Simulation summary

compound; case; method; remark; orders of magnitude in uptake-rate ratio, Mo(110) over hydroxylated Si3N4, at 250 °C; orders of magnitude in uptake-rate ratio, Mo(110) over hydroxylated Si3N4, at 400 °C; orders of magnitude in uptake-rate ratio, Mo(110) over hydroxylated Si3N4, at 550 °C
bare Mo(110) surface versus the β-Si3N4(0001) surface with 6.0 OH per nm² and 6.0 NH per nm²; "initial uptake of MoO2Cl2 after the inhibitor (dimethylamino)trimethylsilane (100 Pa; a layer with a one-molecule gap in each cell wherever it stays), precursor at 10 Pa"; transition-state theory on rev-vdW-DF2//r2SCAN+rVV10 (no better than guessing on published processes); "this method missed its lab check on sticking probabilities; first steps on ideal surfaces, not a film's selectivity; the slab has a lower form; this approach missed its lab check on selectivity; uptake on Mo(110) may be too high; uptake on hydroxylated Si3N4 may be too high"; 5.2; 4.9; 4.7